Computed values

## dissociation of RuHCl2 into RuCl2 and H in the gas phase
PBE0-D3(BJ)//ωB97X-D3(BJ) results
remark: not checked against measurements
bond strength (BDE, 0 K): 2.24 eV

## gas-phase dissociation HfCp(OH)3 → Hf(OH)3 + Cp
B2GP-PLYP-D3(BJ)//ωB97X-D3(BJ) results
remark: not checked against measurements
bond strength (BDE, 0 K): 4.25 eV

## gas-phase dissociation WO2Me → WO2 + CH3
B2GP-PLYP-D3(BJ)//ωB97X-D3(BJ) results
remark: not checked against measurements
bond strength (BDE, 0 K): 3.39 eV

## gas-phase dissociation ZnMe → Zn + CH3
r2SCAN-D4//ωB97X-D3(BJ) results
remark: not checked against measurements
bond strength (BDE, 0 K): 0.70 eV

## gas-phase dissociation MoO2(acac) → MoO(acac) + O, acac: acetylacetonato
ωB97M-V//ωB97X-D3(BJ) results
remark: not checked against measurements; a ground state's spin is unsure
bond strength (BDE, 0 K): 6.37 eV

## dissociation of CBr2I2 into CBrI2 and Br in the gas phase
r2SCAN-D4//ωB97X-D3(BJ) results
remark: not checked against measurements
bond strength (BDE, 0 K): 2.02 eV

## gas-phase dissociation Si(tBu)Cl2 → SiCl2 + tBu
B2GP-PLYP-D3(BJ)//ωB97X-D3(BJ) results
remark: not checked against measurements
bond strength (BDE, 0 K): 1.74 eV

## gas-phase dissociation Hf(NMe2)2(OiPr) → Hf(NMe2)2 + OiPr
B2GP-PLYP-D3(BJ)//ωB97X-D3(BJ) results
remark: not checked against measurements
bond strength (BDE, 0 K): 5.12 eV

## gas-phase dissociation Al(vinyl)Cl2 → Al(vinyl)Cl + Cl
CCSD(T)//ωB97X-D3(BJ) results
remark: not checked against measurements
bond strength (BDE, 0 K): 5.14 eV

## gas-phase dissociation Ag(CNMe) → Ag + CNMe, CNMe: methyl isocyanide
ωB97M-V//ωB97X-D3(BJ) results
remark: not checked against measurements
bond strength (BDE, 0 K): 0.24 eV

## dissociation of GeS2 into GeS and S in the gas phase
ωB97M-V//ωB97X-D3(BJ) results
remark: not checked against measurements
bond strength (BDE, 0 K): 2.64 eV

## gas-phase dissociation Ti(NH2)2(NMe2)2 → Ti(NH2)2(NMe2) + NMe2
ωB97M-V//ωB97X-D3(BJ) results
remark: not checked against measurements
bond strength (BDE, 0 K): 3.09 eV

## gas-phase dissociation GaMe2(PH3) → GaMe(PH3) + CH3
r2SCAN-D4//ωB97X-D3(BJ) results
remark: not checked against measurements
bond strength (BDE, 0 K): 1.68 eV

## the gas-phase dissociation Al(acac)3 → Al(acac)2 + acac, acac: acetylacetonato
ωB97M-V//ωB97X-D3(BJ) results
remark: not checked against measurements
bond strength (BDE, 0 K): 4.59 eV

## the gas-phase dissociation TeCl(SMe) → TeCl + SMe
PBE0-D3(BJ)//ωB97X-D3(BJ) results
remark: not checked against measurements
bond strength (BDE, 0 K): 2.25 eV

## Be–S bond in gas-phase BeS
r2SCAN-D4//ωB97X-D3(BJ) results
remark: not checked against measurements
bond strength (BDE, 0 K): 3.59 eV